Computed values

1. In5Mg4Zn (P4/mmm, no. 123), (101) surface plane, t_film = 9.4 Å: DFT (LDA) N(E) within ~0.2 eV of E_F 0.370 states/eV per atom
2. CuRuZn2 (C2/m, no. 12), neutral Zn-on-Cu antisite defect, 36 atoms/cell: DFT-r2SCAN mean outward displacement of first-shell atoms from the defect site 0.019 angstrom, displacement d_max of the most displaced host atom 0.037 angstrom
3. Ag2S3Te (Cc, no. 9), (010) surface plane, t_film = 11.4 Å: DFT-HSE06 calculated bandgap 2.52 eV
4. Pd3Pt (P-6m2, no. 187), (11-20) surface plane, t_film = 6.8 Å: optB88-vdW (remark: doubtful: it includes the strain energy of another functional's geometry) γ_surf 1.97 J m-2
5. AgMnSe2 (R3m, no. 160), (11-20) surface plane, t_film = 3.7 Å: PET-OMat-S (machine-learned potential) (remark: not the ground state) γ_surf 0.16 J m-2
6. Pt2RuSc3, film, in (10-10) orientation,, approx. thickness: 12 Å, orientation: {211} (parent cubic basis), substitution: Cu for outermost Pt: vdW-DF-C09 E_vac − E_F 3.07 eV
7. BeCMg (F-43m, no. 216): SG4 average volume per atom 9.9 Å^3/atom
8. CdS4Sn5Te2 (C2/m, no. 12): BEEF-vdW (remark: doubtful: it includes the strain energy of another functional's geometry) energy of mixing ΔE_mix (reference states: CdSn5Te6 and CdSn5S6, both in space group C2/m) 36.64 meV/atom
9. Zr4RuRh3 (Amm2): DFT-r2SCAN ρ_calc 8.980 g/cm³, ⟨d_NN⟩ 2.712 angstrom, unit-cell edge length a 4.423 angstrom, cell parameter along the b axis 3.299 angstrom, cell length c 19.63 angstrom, mean interatomic distance between rhodium and its 11 nearest neighbouring atoms 2.927 angstrom
10. GeSSnTe (Pm, no. 6), atomically thin sheet, 1-layer slab: r2SCAN+rVV10 cleavage energy E_cl 0.56 J m-2
11. Pd2PtW (Fmmm, no. 69): DFT-PBEsol average volume per atom 14.7 Å^3/atom
12. Ga3In5P5Sb3 (P1, no. 1), Ru at the Ga position (site 2 of 3), 1 in every 6 substituted: r2SCAN+D3(BJ) energy of substitution 1.81 eV
13. Ge4SeSn2Te5 (Pm, no. 6), neutral Sn self-interstitial, pure-element reservoirs, 48-atom supercell: SCAN (remark: doubtful: it includes the strain energy of another functional's geometry) formation energy 0.82 eV
14. Rb2CdF4 (I4/mmm), (001) surface, 13.8 Å film: DFT-PBEsol γ_surf 0.20 J m-2
15. BaGa4O7 (Pmn21, no. 31), Zn at the Ga position (site 2 of 2), 1 in every 16 substituted: GW (G0W0@r2SCAN) calculated largest gap near E_F 3.182 eV
16. FeMnPtTi (F-43m, no. 216), neutral Mn vacancy defect, 32 atoms/cell: DFT-r2SCAN (remark: doubtful) N(E) within ~0.4 eV of E_F 0.623 states/eV per atom, spin polarization near the Fermi level -16.52 %, net spin magnetic moment per cell 35.77 μB, largest local spin magnetic moment μ_spin 3.597 μB
17. ZrPdIn2 (Cmcm), (001) surface, 13.9 Å film: r2SCAN+SOC calculated bandgap 0.00 eV
18. Hf2Si (I4/mcm, no. 140): r2SCAN+SOC (remark: doubtful: it includes the strain energy of another functional's geometry) formation energy per atom -0.79 eV/atom [experimental value: formation enthalpy -190 kJ/mol, or -0.65 eV/atom (298 K)]
19. BiInSe3 (Pnma): DFT-PBEsol average electron effective mass 0.30 m_e
20. Hg2Se5Zn3 (Cm, no. 8), neutral Zn-on-Hg antisite defect, pure-element reservoirs, 30-atom supercell: DFT (LDA) (remark: doubtful: it includes the strain energy of another functional's geometry) formation energy -0.64 eV
21. Co2FeNi2Pt5 (P2/m, no. 10), (110) surface plane, t_film = 9.2 Å: DFT-PBEsol ⟨d_NN⟩ 2.511 angstrom, z_max − z_min of the slab's atomic positions 8.358 angstrom, minimum distance between any two atoms 2.375 angstrom
22. Ag4AsCu2PSe8 (C2, no. 5): PET-OMat-S+D3(BJ) (machine-learned potential) average volume per atom 23.3 Å^3/atom
23. beta-Bi2O11Ti4: TM calculated largest gap near E_F 2.258 eV, calculated HOMO-LUMO energy gap ΔE_HL 2.258 eV [experimental value: Bi2O11Ti4 (monoclinic, C2/c): optical gap 3.24 eV (powder, UV-Vis diffuse reflectance)]
24. Sr2AlNbO6 (Fm-3m), Re substituting for Nb, 1 in 4: MS-PBEl net spin magnetic moment per cell 2.001 μB, largest local spin magnetic moment μ_spin 1.504 μB